Computed values

We ran HSE06 on LiScPdNi [F-43m] and found that its cell volume per atom is 14.8 Å^3/atom.
We ran vdW-DF-cx on IrNiCu2 [C2/m] (remark: doubtful: it includes the strain energy of another functional's geometry) and found that its ΔHf is 0.07 eV atom⁻¹.
When MgCd3S3Se [Pmmm] is calculated with HSE06, the cell volume per atom is 20.4 Å^3/atom.
We ran PBEsol on ordered In0.4Al0.6As0.2P0.8 [R3m, No. 160] (biaxial ε∥ = -1.6%, (0001) plane) and found that its hole conductivity effective mass (directional harmonic mean) is 0.256 m_e, its E_strained − E_unstrained is 5.873 meV per atom and its half-trace of the in-plane stress tensor (compression negative) is -2.630 GPa.
We ran rev-vdW-DF2 on CoSe2Ta [P21/c, No. 14] (at 6 GPa) and found that its a-axis length is 7.213 Å, its length of lattice vector b is 5.924 Å, its c-axis lattice parameter is 7.476 Å, its volumetric mass density is 9.447 g/cm^3, its average distance from each atom to its closest neighbor is 2.419 Å and its average Se-site bond length (first coordination sphere) is 2.543 Å.
We ran optB88-vdW on AlBNAs [P3m1] (on the lattice of AlBNP) and found that its density of states within about 0.4 eV of the Fermi energy is 0.198 states/eV per atom.
When CrRu2Rh6 [C2/m] (-1.2% biaxial strain in the (001) plane) is calculated with r2SCAN, the a-axis length is 13.76 Å, the length of lattice vector b is 2.651 Å, the c-axis lattice parameter is 6.709 Å, the volumetric mass density is 12.17 g/cm^3, the average distance from each atom to its closest neighbor is 2.597 Å and the shortest Rh nearest-neighbour distance is 2.573 Å.
We ran PET-MAD-S 1.6 (machine-learned potential) on ordered Al0.875Ga0.125P0.25As0.75 [Pmm2, No. 25] and found that its min. optical phonon freq. at Γ (imag. as negative) is 70.11 cm^-1.
When BaCl6Ni [R-3m, No. 166] is calculated with HSE06, the onset of the high-absorption region (α ≥ 10/μm) is 1.678 eV, the reflectance R at λ = 589 nm is 35.65 %, the RI at 589 nm is 3.186, the k at 589 nm is 1.510, the RI at 193 nm is 1.457 and the k at 193 nm is 0.011.
We ran r2SCAN on Ge2Ir2U [I4/mmm, No. 139] (remark: not the ground state; doubtful) and found that its min. optical phonon freq. at Γ (imag. as negative) is 41.36 cm^-1.
When CCl6Ga4O [R3m, No. 160] is calculated with LDA, the hole conductivity effective mass (directional harmonic mean) is 1.172 m_e.
When Br5Rb2V [I4mm, No. 107] is calculated with SevenNet-l3i5 (machine-learned potential), the cell volume per atom is 38.3 Å^3/atom.
When FeIr4Ni4 [I4/mmm] is calculated with PBEsol+DMFT, the calculated energy gap is 0.00 eV.
When Ge2Ir2Np [I4/mmm, No. 139] is calculated with r²SCAN+SOC, the magnetic moment per atom is 0.79 μB/atom.
We ran LDA on ordered Cd0.75Hg0.25Se [Pm, No. 6] (-3.6% equibiaxial strain in (100), other strain components zero) and found that its E_strained − E_unstrained is 30.24 meV per atom and its half-trace of the in-plane stress tensor (compression negative) is -5.230 GPa.
We ran PET-OMat-S (machine-learned potential) on mercury(II) sulfide [I-4m2, No. 119] and found that its Voigt–Reuss–Hill shear modulus is 17.40 GPa, its Hill-averaged Young's modulus is 46.46 GPa, its C11 is 76.28 GPa, its C12 is 23.64 GPa, its C13 is 40.80 GPa and its C33 is 59.47 GPa.